First-principles data

alpha-quartz SiO2 [P3221, trigonal], Zr atom occupying a Si lattice site paired with a Zr atom occupying a Si lattice site (Zr(Si)–Zr(Si)), M_tot = 0 μ_B at q = 0, M_tot = 1 μ_B at q = -1, metastable state at q = -1
functional: HSE06
remark: the same atoms are lower as another defect; the pair isn't bound at some charges; such energies were too low in their lab check
vertical defect-to-conduction-band transition energy, initial charge -1: 1.70 eV
vertical emission energy for radiative capture of a hole by the defect in charge state -1: 6.13 eV

Ru(0001) (clean), band of the skeletal bend at Mo bonded to five F and three Ru (mixed with the skeletal bend at Ru bonded to F and 9 Ru; one mode per cell) at the reacting site after the step MoF6 → MoF5* + F*, cell area 1.0 nm²
functional: r2SCAN+rVV10
remark: such values missed their lab check in r2SCAN+rVV10; the product may have lower forms
harm. freq.: 317 1/cm

a-HfO2 on monolayer WSe2, O vacancy (charge 0; 1.5 Å into the amorphous HfO2 from the interface; nearest its centre are Hf at 1.9 Å, Hf at 2.0 Å and O at 2.1 Å) in a stack
functional: PBEsol on HSE06+D3(BJ) geometries
remark: atoms' shifts narrowly missed their lab check; one small model of the interface
initial-state O 1s binding energy shift due to the defect, for a single atom 2.8 Å from the defect centre: 0.26 eV
mean defect-induced chemical shift of the oxygen 1s binding energy (initial state, 2 atoms at 3.1 Å from the defect centre): 0.03 eV
initial-state O 1s binding energy shift due to the defect, for a single atom 3.4 Å from the defect centre: 0.01 eV
initial-state Se 3d binding energy shift due to the defect, for a single atom 3.5 Å from the defect centre: -0.01 eV
initial-state O 1s BE shift due to the defect for the atom with the lower of 2 distinct values 3.6 Å from its center: -0.20 eV
defect-induced O 1s core-level binding energy shift (initial-state approximation, single atom at 3.6 Å from the defect centre, higher-valued of 2 groups there): 0.08 eV

Si(110) with adsorbed H covering the rest of the surface, band of the antisymmetric deformation of SiH3 bonded to Ge (4 modes per cell) at the reacting site after the step Si2H6(g) → SiH3* + SiH3* (at two bonded surface atoms (bare Ge and bare Ge)), cell area 1.3 nm²
functional: r2SCAN+rVV10
remark: not checked against measurements; the product may have lower forms
IR intensity per cell with the field normal to the surface: 4.6 km/mol

interstitial Ga near the interface of amorphous Al2O3 on amorphous InGa3Zn2O8, 6.8 Å into the amorphous InGa3Zn2O8 from interface 1, bonded to 4 O at charge +3, bonded to 1 In + 3 O at charge +1
functional: HISS
remark: one site in one model; a metastable level in HSE06; includes a wider rearrangement of the stack; not converged with the cell's size; the same calculation in HSE06 missed its lab check
E(+2/+1) − EV, with EV of amorphous InGa3Zn2O8: 2.12 eV

aqueous GeH2(OH)-SeGeH3 + HBr reaction (Ge–Se cleavage, GeSe cluster model), 3 extra explicit H2O, [preassociated etchant] = 1 M, direct route, no adduct
functional: ωB97M-V/C-PCM//B3LYP-D4
remark: this method missed its lab check; the vibrations don't confirm a saddle
largest free energy barrier at 25 °C measured from the reactants or any preceding minimum: 77.9 kJ mol⁻¹
log10 of the reaction rate per bond in 1/s from the Eyring equation at 25 °C with the preassociated etchant complex at 1 M: -0.8

argutite (GeO2), Ge vacancy defect (Vac(Ge)), total spin moment of 2 μB in the 0 charge state and 1 μB in the -1 charge state
functional: DD-r2SCAN
remark: the same atoms are lower as another defect; such values missed their lab check
Eem for electron capture at q = 0 (vertical, if radiative): 1.24 eV
vertical defect-to-conduction-band transition energy, initial charge -1: 3.88 eV
vertical emission energy for radiative capture of a hole by the defect in charge state -1: 1.12 eV
vertical valence-band-to-defect transition energy, initial charge 0: 3.76 eV

W(110) (clean surface), C atom (bonded to H and 2 C, and to 3 W of the surface; one of 2 alike) of intact adsorbed MgCp2, at a coverage of 0.88/nm²
functional: PBEsol ΔSCF on r2SCAN+rVV10 geometries
remark: its lab check passed, but had no case like this; partly dissociated, with a bond stretched by over 18%
EB(C 1s) (EF = 0, calibrated to one experimental line): 284.86 eV